HSE06 ΔSCF on r²SCAN+rVV10 geometries gives a Cl atom (in CH3AlCl; bonded to Al, and to Si of the surface) of reacted AlMe2Cl (split into CH3AlCl (on Ge and Si) and CH3 (on Si)) on clean Si0.5Ge0.5(100)-p(2×2) with buckled dimers (surface coverage 0.82 nm⁻²) (remark: its lab check passed, but had no case like this; one random arrangement of the alloy; other products may be lower) a Cl 2p3/2 BE (vs. E_vac of the adsorbate-free surface, one-point calibration to experiment) of 204.90 eV.

r2SCAN gives an O atom (bonded to 2 Ga and 1 Zn; 2.99 Å from the defect) at an O vacancy (charge +2; the missing O was bonded to 2 Ga and 1 Zn; nearest metals Zn at 2.3 Å, Ga at 2.9 Å, Ga at 2.9 Å, Zn at 3.0 Å and Zn at 3.2 Å) in amorphous gallium zinc oxide with an atomic Ga:Zn ratio of 1:5 (remark: not checked against measurements; a learned potential made the glass; includes a lasting rearrangement of the glass; without the cell's charged background, about 0.2 eV higher per unit of positive charge; with the core hole its sign may differ) an initial-state O 1s core-level binding energy shift relative to the O average in the defect-free film of 0.54 eV and an initial-state O 1s core-level shift (CLS) from the same atom's binding energy in the pristine structure of 0.22 eV.